First-principles data

According to r2SCAN+SOC, monoclinic W₂MoZrTe₈ (space group Pm) (remark: doubtful: it includes the strain energy of another functional's geometry) has a mixing energy relative to ZrMo₃Te₈ and ZrW₃Te₈ in the Pm structure of 1.551 meV per atom.